DFT results

Q: What does r²SCAN+rVV10 give for the reaction [C6H6N]* + Mo(CO)6 → [C6H6N]Mo(CO)5* + CO at a full inhibitor layer of aniline (bound by aniline + OH* → C6H6N* + H2O; 4.5 per nm²) on a-Al₂O₃ slab with 7.2 surface OH per nm² (A = 1.11 nm² per cell) (remark: not checked against measurements; from a constrained structure, not a true saddle; one patch of a glass that a learned potential made; the slab has a lower form)?
A: The transition-state energy (relative to the separated reactants) is 5.73 eV and the activation barrier (from the adsorbed state) is 6.08 eV.

Task: estimate the optB88-vdW//r²SCAN+rVV10 result for the reaction O-H* + MoCl5 → O-MoCl4* + HCl at a full inhibitor layer of (dimethylamino)trimethylsilane (bound by SiMe3(NMe2) + H* → SiC3H9* + C2H7N; 2.7 per nm²) on amorphous WO₃ with an OH density of 4.1 nm⁻², as a model of native W oxide (A = 1.46 nm² per cell) (remark: not checked against measurements; from a constrained structure, not a true saddle; may be too low, as electrons probably enter the slab's coarsely sampled conduction band; one patch of a glass that a learned potential made; the true top may be higher).
Answer: transition-state energy (relative to the separated reactants) 1.77 eV, activation barrier (from the adsorbed state) 2.42 eV and shift of the transition-state energy by the inhibitor (inhibited less uninhibited surface, each at its best site) 2.15 eV

Q: What does r²SCAN+rVV10 give for the reaction Al-N + H2O → Al-OH + H-N of one molecule with one Al-N bond in amorphous Al3O3N (at one 1.87 Å bond picked for a low transition state, with the attacked Al bonded to 2 O and 2 N, and the leaving N to 4 Al at angles of 82°, 110° and 156° to the bond) (remark: barely checked against measurements; a learned potential made the glass; probably about 0.2 eV too low, to judge by coupled cluster on molecules; the search is unsure in glasses with a metal)?
A: The transition-state energy (relative to the free gas and the empty glass) is 0.28 eV.

Q: What does rev-vdW-DF2//r²SCAN+rVV10 give for the reaction Hf(NMe2)4 → Hf(NMe2)3* + NMe2* (Hf(NMe2)4 = tetrakis(dimethylamido)hafnium) at a full inhibitor layer of methoxytrimethylsilane (bound by SiMe3(OMe) → SiC4H11O* + ½ H2; 2.7 per nm²) on W (110), bare (A = 1.48 nm² per cell) (remark: not checked against measurements; the inhibitors move aside, over an unknown barrier)?
A: The transition-state energy (relative to the separated reactants) is 1.82 eV, the activation barrier (from the adsorbed state) is 2.33 eV, the shift of the transition-state energy by the inhibitor (inhibited less uninhibited surface, each at its best site) is 4.82 eV and the reaction energy (from the separated reactants to the adsorbed products) is 0.49 eV.

Q: What does r²SCAN+rVV10 give for the reaction O-[C4H12NSi]* + Hf(NMe2)4 → O-Hf(NMe2)3* + [C4H12NSi]NMe2 (Hf(NMe2)4 = tetrakis(dimethylamido)hafnium) at a full inhibitor layer of bis(dimethylamino)dimethylsilane (bound by SiMe2(NMe2)2 + H* → SiC4H12N* + C2H7N; 1.7 per nm²), less one molecule per cell, on a-HfO₂ slab with 6.7 surface OH per nm² (A = 1.19 nm² per cell) (remark: not checked against measurements; from a constrained structure, not a true saddle; one patch of a glass that a learned potential made)?
A: The transition-state energy (relative to the separated reactants) is -0.34 eV and the activation barrier (from the adsorbed state) is 1.11 eV.

Q: What does rev-vdW-DF2//r²SCAN+rVV10 give for the reaction O-H* + HfI4 → O-HfI3* + HI at a full inhibitor layer of (dimethylamino)trimethylsilane (bound by SiMe3(NMe2) + H* → SiC3H9* + C2H7N; 2.8 per nm²), less one molecule per cell, on a-SiO₂ slab with 4.1 surface OH per nm² (A = 1.45 nm² per cell) (remark: not checked against measurements; one patch of a glass that a learned potential made; the slab has a lower form)?
A: The transition-state energy (relative to the separated reactants) is 0.15 eV, the activation barrier (from the adsorbed state) is 0.63 eV, the shift of the transition-state energy by the inhibitor (inhibited less uninhibited surface, each at its best site) is 0.73 eV, the reaction energy (from the separated reactants to the adsorbed products) is -0.22 eV and the reaction energy (from the separated reactants to the separated products) is 0.08 eV.

Task: estimate the optB88-vdW//r²SCAN+rVV10 result for the reaction Ru(dmbd)(CO)3 → C9H9O3Ru* + H* (by C-H scission; Ru(dmbd)(CO)3 = tricarbonyl(2,3-dimethylbutadiene)ruthenium) at a full inhibitor layer of trimethoxy(propyl)silane (bound by Si(nPr)(OMe)3 → SiC6H15O3* + ½ H2; 1.9 per nm²) on Ru (0001), bare (A = 1.57 nm² per cell) (remark: not checked against measurements; an unconfirmed saddle; the inhibitors move aside, over an unknown barrier).
Answer: transition-state energy (relative to the separated reactants) 0.91 eV, activation barrier (from the adsorbed state) 1.58 eV and shift of the transition-state energy by the inhibitor (inhibited less uninhibited surface, each at its best site) 3.78 eV

Task: estimate the r²SCAN+rVV10 result for the reaction Si-H + CH3OH → Si-OCH3 + H2 of one molecule with one Si-H bond in hydrogenated amorphous silicon nitride (SiN:H) with 20% H (modelled as Si44N62H26) (at one 1.48 Å bond picked as typical, with the attacked Si bonded to 1 H and 3 N, and the leaving H to 1 Si) (remark: barely checked against measurements; the glass is a bond-switching model; probably about 0.2 eV too low, to judge by coupled cluster on molecules).
Answer: transition-state energy (relative to the free gas and the empty glass) 2.04 eV and activation barrier (from the molecule's lowest state beside the bond) 2.04 eV

Q: What does rev-vdW-DF2//r²SCAN+rVV10 give for the reaction [C5H7O2]* + Hf(NMe2)4 → NMe2* + [C5H7O2]Hf(NMe2)3* (Hf(NMe2)4 = tetrakis(dimethylamido)hafnium) at a full inhibitor layer of acetylacetone (enol) (bound by Hacac → C5H7O2* + ½ H2; 2.7 per nm²), less one molecule per cell, on Co (0001), bare (A = 1.47 nm² per cell) (remark: not checked against measurements; from a constrained structure, not a true saddle)?
A: The transition-state energy (relative to the separated reactants) is 0.02 eV and the activation barrier (from the adsorbed state) is 0.40 eV.

Task: estimate the r²SCAN+rVV10 result for the reaction Ru(chd)(CO)3 → Ru(chd)(CO)2* + CO* (Ru(chd)(CO)3 = tricarbonyl(1,3-cyclohexadiene)ruthenium) at a full inhibitor layer of butanethiol (bound by BuSH → C4H9S* + ½ H2; 5.6 per nm²), less one molecule per cell, on TiN(100) (clean surface) (A = 1.78 nm² per cell) (remark: not checked against measurements; from a constrained structure, not a true saddle; the inhibitors move aside, over an unknown barrier; the reference layer relaxed to a lower form; the true top may be higher).
Answer: transition-state energy (relative to the separated reactants) 1.89 eV, activation barrier (from the adsorbed state) 2.38 eV and shift of the transition-state energy by the inhibitor (inhibited less uninhibited surface, each at its best site) 2.82 eV

Q: What does rev-vdW-DF2//r²SCAN+rVV10 give for the reaction [C4H9S]* + Ru(dmbd)(CO)3 → [C4H9S]Ru(dmbd)(CO)2* + CO (Ru(dmbd)(CO)3 = tricarbonyl(2,3-dimethylbutadiene)ruthenium) at a full inhibitor layer of butanethiol (bound by BuSH → C4H9S* + ½ H2; 6.1 per nm²) on Cu (111), bare (A = 1.48 nm² per cell) (remark: not checked against measurements; from a constrained structure, not a true saddle)?
A: The transition-state energy (relative to the separated reactants) is 7.34 eV and the activation barrier (from the adsorbed state) is 7.72 eV.

Task: estimate the HSE06-D3(BJ)//r²SCAN+rVV10 result for the reaction N-H* + HfBr4 → N-HfBr3* + HBr (first ligand exchange) on β-Si₃N₄(0001) with mixed NH₂ (6.0 per nm²) and NH (6.0 per nm²) termination (A = 1.50 nm² per surface cell) (remark: r2SCAN+rVV10 missed its lab check on barriers; a lower path may exist).
Answer: transition-state energy (relative to the separated reactants) -0.84 eV and reverse barrier (from an intermediate) 0.70 eV

Task: estimate the r²SCAN+rVV10 result for the reaction As-As + H2O → As-OH + H-As of one molecule with one As-As bond in vitreous As₂Se₃ (at one 2.55 Å bond picked as typical, with the attacked As bonded to 2 Se and 1 As, and the leaving As to 2 Se and 1 As at angles of 101° and 103° to the bond) (remark: barely checked against measurements; a learned potential made the glass; probably about 0.2 eV too low, to judge by coupled cluster on molecules; the attacked bond doesn't fully break).
Answer: transition-state energy (relative to the free gas and the empty glass) 1.87 eV and activation barrier (from the molecule's lowest state beside the bond) 2.52 eV

Task: estimate the rev-vdW-DF2 on r²SCAN+rVV10 geometries result for the reaction Si-C + NH3 → Si-NH2 + H-C of one molecule with one Si-C bond in amorphous SiOCN with 11% H (modelled as Si40O40N18C10H14) (at one 1.84 Å bond picked as typical, with the attacked Si bonded to 1 O and 3 C, and the leaving C to 2 H and 2 Si at angles of 105°, 109° and 114° to the bond) (remark: barely checked against measurements; the glass is a bond-switching model; probably about 0.2 eV too low, to judge by coupled cluster on molecules).
Answer: transition-state energy (relative to the free gas and the empty glass) 2.40 eV

Task: estimate the r²SCAN+rVV10 result for the reaction P=O + NH3 → P(NH2)-OH of one molecule with one P=O bond in borophosphosilicate glass with three B and two P to 14 Si (modelled as Si28B6P4O75) (at one 1.45 Å bond picked as typical, with the attacked P bonded to O at 1.45, O at 1.57, O at 1.57 and O at 1.60 Å, and the double bond's O to 1 P) (remark: barely checked against measurements; the glass is a bond-switching model; probably about 0.2 eV too low, to judge by coupled cluster on molecules).
Answer: transition-state energy (relative to the free gas and the empty glass) 1.43 eV

Task: estimate the HSE06-D3(BJ)//r²SCAN+rVV10 result for the reaction O-H* + Hf(NMe2)4 → O-Hf(NMe2)3* + HNMe2 (Hf(NMe2)4 = tetrakis(dimethylamido)hafnium) at a full inhibitor layer of butanethiol (bound by BuSH + OH* → C4H9S* + H2O; 3.1 per nm²) on a-Ta₂O₅ slab with 4.7 surface OH per nm² (A = 1.27 nm² per cell) (remark: not checked against measurements; from a constrained structure, not a true saddle; one patch of a glass that a learned potential made; the slab has a lower form).
Answer: transition-state energy (relative to the separated reactants) -0.71 eV and activation barrier (from the adsorbed state) 0.81 eV